Computed values

| crystal | symmetry | theory | result |
|---|---|---|---|
| Fe2Pd9Au | P4/mmm | r²SCAN | states at the Fermi level per eV per atom of its element (Fe 3d) 0.38; states at the Fermi level per eV per atom of its element (Pd 4d) 0.66; states at the Fermi level per eV per atom of its element (Au 5d) 0.19 |
| Ir$_{3}$Ti$_{2}$Zr$_{3}$ | P6$_{3}$/mcm, no. 193 | r²SCAN | states at the Fermi level per eV per atom of its element (Zr 4d) 0.83; states at the Fermi level per eV per atom of its element (Ti 3d) 1.04; states at the Fermi level per eV per atom of its element (Ir 5d) 0.21 |
| AlRh$_{2}$Sc$_{8}$ | Imm2, no. 44 | r²SCAN | states at the Fermi level per eV per atom of its element (Sc 3d) 0.71; states at the Fermi level per eV per atom of its element (Rh 4d) 0.23; states at the Fermi level per eV per atom of its element (Al 3p) 0.22 |
| IrRuBaP$_{2}$ | I-4m2, no. 119 | r²SCAN | states at the Fermi level per eV per atom of its element (Ba 5d) 0.42; states at the Fermi level per eV per atom of its element (Ru 4d) 0.34; states at the Fermi level per eV per atom of its element (Ir 5d) 0.23; states at the Fermi level per eV per atom of its element (P 3p) 0.19 |
| AgCoCa$_{2}$N | P4/mmm, no. 123 | r²SCAN | states at the Fermi level per eV per atom of its element (Ca 3d) 0.42; states at the Fermi level per eV per atom of its element (Co 3d) 0.52; states at the Fermi level per eV per atom of its element (Ag 4d) 0.021; states at the Fermi level per eV per atom of its element (N 2p) 0.094 |
| orthorhombic NbSrO$_{3}$ | - | r²SCAN | states at the Fermi level per eV per atom of its element (Sr 4d) 0.046; states at the Fermi level per eV per atom of its element (Nb 4d) 1.05; states at the Fermi level per eV per atom of its element (O 2p) 0.058 |
| Zn$_{2}$Fe$_{6}$B | Fm-3m, no. 225 | r²SCAN | states at the Fermi level per eV per atom of its element (Fe 3d) 0.36; states at the Fermi level per eV per atom of its element (Zn 3d) 0.004; states at the Fermi level per eV per atom of its element (B 2p) 0.26 |
| Mg14VZn | P-6m2 | r²SCAN | states at the Fermi level per eV per atom of its element (V 3d) 0.70; states at the Fermi level per eV per atom of its element (Zn 3d) 0.003 |
| Y$_{5}$La$_{2}$ | C2/c, no. 15 | r²SCAN | states at the Fermi level per eV per atom of its element (La 5d) 0.80; states at the Fermi level per eV per atom of its element (La 4f) 0.10; states at the Fermi level per eV per atom of its element (Y 4d) 0.90 |
| AuPdNi | P4/nmm, no. 129 | r²SCAN | states at the Fermi level per eV per atom of its element (Ni 3d) 0.73; states at the Fermi level per eV per atom of its element (Pd 4d) 0.38; states at the Fermi level per eV per atom of its element (Au 5d) 0.10 |
| CaIrZnSn | Cmc21 | r²SCAN | states at the Fermi level per eV per atom of its element (Ca 3d) 0.28; states at the Fermi level per eV per atom of its element (Ir 5d) 0.49; states at the Fermi level per eV per atom of its element (Zn 3d) 0.012; states at the Fermi level per eV per atom of its element (Sn 5s) 0.033; states at the Fermi level per eV per atom of its element (Sn 5p) 0.49 |
| Ca2MgPt2Sn3 | Cm | r²SCAN | states at the Fermi level per eV per atom of its element (Ca 3d) 0.37; states at the Fermi level per eV per atom of its element (Pt 5d) 0.16; states at the Fermi level per eV per atom of its element (Sn 5s) 0.040; states at the Fermi level per eV per atom of its element (Sn 5p) 0.39 |
| GaZn$_{2}$PdCa | Imm2, no. 44 | r²SCAN | states at the Fermi level per eV per atom of its element (Ca 3d) 0.44; states at the Fermi level per eV per atom of its element (Pd 4d) 0.22; states at the Fermi level per eV per atom of its element (Zn 3d) 0.011; states at the Fermi level per eV per atom of its element (Ga 4s) 0.058; states at the Fermi level per eV per atom of its element (Ga 4p) 0.66 |
| SrMgSn | P63mc | r²SCAN | states at the Fermi level per eV per atom of its element (Sr 4d) 0.078; states at the Fermi level per eV per atom of its element (Sn 5s) 0.002; states at the Fermi level per eV per atom of its element (Sn 5p) 0.053 |
| CuIr$_{2}$Ba | R3m, no. 160 | r²SCAN | states at the Fermi level per eV per atom of its element (Ba 5d) 0.13; states at the Fermi level per eV per atom of its element (Ir 5d) 0.71; states at the Fermi level per eV per atom of its element (Cu 3d) 0.16 |
| GaCu$_{2}$Pd$_{6}$ | Fmmm, no. 69 | r²SCAN | states at the Fermi level per eV per atom of its element (Pd 4d) 0.40; states at the Fermi level per eV per atom of its element (Cu 3d) 0.22; states at the Fermi level per eV per atom of its element (Ga 4s) 0.12; states at the Fermi level per eV per atom of its element (Ga 4p) 0.19 |